Pt2Al3 (space group P-3m1), free-standing 0.63 nm thick (01-12) film, 9 atomic layers
functional: r2SCAN meta-GGA
remark: this method missed its lab check on elements' work functions
electron work function: 4.53 eV

Si(100)-(2×1)-H phase with all dimers doubly occupied as H–Si–Si–H, band of the bend of CH bonded to two C (mixed with the C-C stretch of CH bonded to two C; the highest in wavenumber of 9 such; one mode per cell) at the reacting site after the step Si-H* + SiPh(OMe)3 → Si-SiPh(OMe)2* + MeOH, A_cell = 1.2 nm²
functional: DFT (PBEsol)
remark: not checked against measurements; the product may have lower forms; rough, from few k-points
in-plane IR intensity per cell (x + y): 0.7 km/mol

GaP (gallium monophosphide) (space group F4̄3m, No. 216), phosphorus recoil atom, 144-atom simulation box at 0 K, one trajectory at recoil energy 15.7 eV, 4 bonded Ga neighbours, knock-on direction tilted approx. 3° from [110] and 33° from the direction towards one of them, P atom 3.9 Å forward along the recoil axis and 0.2 Å off it
functional: r²SCAN molecular dynamics
time to peak potential energy: 112.7 fs
recoil atom displacement at peak potential energy: 3.61 Å
minimum Ga–Ga pair separation r_min attained in the simulation box: 2.27 Å
shortest Ga-P interatomic distance in the supercell during the trajectory: 1.72 Å
minimum P–P pair separation r_min attained in the simulation box: 1.94 Å

the aqueous cleavage of the B-O bond of B(OH)2-OSi(OH)3 (a cluster model of borosilicate glass) by F⁻, 6 further explicit waters, etchant at 1 mol/L, associative path
functional: r²SCAN-D4/SMD//B3LYP-D4
remark: this method missed its lab check
Gibbs free energy barrier at 25 °C (largest rise from the reactants or any preceding minimum): 50.6 kJ mol⁻¹
lg(k/s⁻¹) per bond from Eyring theory at 25 °C and c(etchant) = 1 mol/L: 3.9